Calculated properties

| crystal | symmetry | functional | electrons per atom (filled shells, N 2p) | band centre from the valence band top (filled shells, N 2p) [eV] | electrons per atom (filled shells, Te 5s) | band centre from the valence band top (filled shells, Te 5s) [eV] | electrons per atom (filled shells, Te 5p) | band centre from the valence band top (filled shells, Te 5p) [eV] |
|---|---|---|---|---|---|---|---|---|
| CeZrN2Te | P2_1/m, #11 | DFT-r2SCAN | 3.9 | -3.11 | 1.7 | -10.69 | 4.6 | -2.18 |